Task: estimate the PET-OMAD-S (machine-learned potential) result for Hf2GaGe3 (space group R-3m, No. 166) (remark: without LO-TO splitting).
Answer: top optical phonon 282 cm-1